1. monoclinic HfO2 (P21/c), Al-on-Hf substitution neighboring an O monovacancy, O site in a shell of 3 Hf, mean radius 2.08 Å, charge states +2 and +1 with net moments of 1 μB and 0 μB respectively, the +1 state being metastable: DD-r2SCAN transition level above valence band (+2/+1) 1.09 eV, transition level below conduction band (+2/+1) 5.49 eV